Formula	Symmetry	System	Method	Remark	Ballistic conductance per unit width [G₀/nm]	Ballistic conductance normalised to cross-sectional area [×10¹⁵ S/m²]	(G_bal/A)/(G_bal/A)_bulk	Relative conductivity σ/σ_bulk (constant-τ approximation, same τ for both)
Ta2Si (ditantalum silicide)	I4/mcm, No. 140	free-standing 0.41 nm thick (100) film, 4 atomic layers, both faces Si-terminated, 300 K, current along [010]	PBEsol + non-self-consistent spin-orbit coupling on rescaled r2SCAN geometries	not checked against measurements	3.02	0.572	2.22	1.89